DFT results

HSE06 predicts that the point defect v_O in rock-salt magnesium oxide (spin state with total moment 1 μB for defect charge +1 and 0 μB for defect charge 0) (remark: such values missed their lab check) has an energy released on relaxing charge state +1 from the equilibrium geometry of charge state 0 to its own of 1.22 eV, a S_HR in charge state +1, from the geometry of charge state 0 of 18, an effective phonon energy at charge +1, +1/0 configuration coordinate of 62 meV, an energy released on relaxing charge state 0 from the equilibrium geometry of charge state +1 to its own of 1.20 eV, a S_HR in charge state 0, from the geometry of charge state +1 of 17 and an effective phonon energy at charge 0, +1/0 configuration coordinate of 63 meV.